Simulation summary

| Formula | Space group | Case | Method | Remark | E_form [eV per atom] | experimental value |
|---|---|---|---|---|---|---|
| VPtSe2Te2 | Cm | 2D sheet, 1 monolayer | vdW-DF-cx | doubtful: it includes the strain energy of another functional's geometry | -0.29 | - |
| Y2Sc2InN5 | I4/mmm | - | PET-OMat-S (machine-learned potential) | - | -1.39 | - |
| V2MnFe | P4/mmm | - | optB88-vdW | doubtful: it includes the strain energy of another functional's geometry | -0.24 | - |
| InGa2P3 | Cmc21 | - | PBE+D3 | doubtful: it includes the strain energy of another functional's geometry | -0.40 | - |
| Al6As3Sb2P | Cm | - | DFT (PBEsol) | - | -0.32 | - |
| PdCoO2 delafossite | - | - | DFT (PBE) | doubtful: it includes the strain energy of another functional's geometry | -0.83 | - |
| MgCd2HgSe4 | Cm | - | DFT (PBEsol) | - | -0.63 | - |
| Ti2NbCN2 | Imm2 | - | DFT (r2SCAN) | - | -1.50 | - |
| TiW2 | C2/m | - | PET-MAD-S 1.6 (machine-learned potential) | - | -0.13 | - |
| AuAg3 | P63/mmc | - | DFT (PBEsol) | - | -0.04 | - |
| InGaAlSb3 | Imm2 | - | MACE-MPA-0 (machine-learned potential) | - | -0.14 | - |
| GaAl5AsP5 | Pmm2 | - | PET-OMat-S (machine-learned potential) | - | -0.57 | - |
| Si5CGe4 | I-4m2 | - | RPBE | - | 0.25 | - |
| BiSbSeTe2 | P21/m | 2D sheet, 1 monolayer | MACE-MPA-0+D3(BJ) (machine-learned potential) | - | -0.19 | - |
| PdPtSTe | R3m | sheet, 1 layer | SevenNet-0 (machine-learned potential) | doubtful: it includes the strain energy of another functional's geometry | -0.30 | - |
| CdGa2Se4 | P-42m | - | DFT (PBEsol) | - | -0.57 | - |
| Cd5HgS3TeSe2 | Pm | - | revPBE+D3(BJ) | - | -0.49 | - |
| chalcopyrite CuInSe2 | I-42d | - | PBE+D3(BJ) | doubtful: it includes the strain energy of another functional's geometry | -0.38 | formation enthalpy -200 kJ/mol |
| Zr2SnGeO8 | P2/m | - | DFT (PBEsol) | - | -2.59 | - |
| CsRb3Cl4 | Im-3m | - | DFT (PBEsol) | - | -1.95 | - |
| PtCu5 | P-3m1 | - | DFT (PBE) | doubtful: it includes the strain energy of another functional's geometry | -0.01 | - |
| W3Cr2MoN6 | R3 | - | optB86b-vdW | doubtful: it includes the strain energy of another functional's geometry | -0.52 | - |
| Fe3Co2Al | P4/mmm | - | DFT (PBE) | doubtful: it includes the strain energy of another functional's geometry | -0.10 | - |
| beta-TeO2 | Pbca | - | SevenNet-0+D3(BJ) (machine-learned potential) | - | -1.13 | formation enthalpy -323 kJ/mol (orthorhombic) |